DFT-PBEsol gives Cr2AuSe4 (Fd-3m) (spins parallel) a magnetic moment per atom of 0.76 μB per atom.

DFT-HSE06 gives Rb2MgMnF6 (No. 123) (+1.5% biaxial strain in the (001) plane) (remark: not the ground state) a calculated bandgap energy of 5.06 eV.

PET-OMat-S (machine-learned potential) predicts that Pb3Cd2S4Se (R3m) has a formation energy per atom of -0.52 eV atom⁻¹.

MACE-MPA-0 (machine-learned potential) gives Mn4Pd3Ni (No. 139) (remark: doubtful: it relaxed to a cell whose proportions differ from the given one's by over 8%) a formation energy per atom of -0.17 eV atom⁻¹.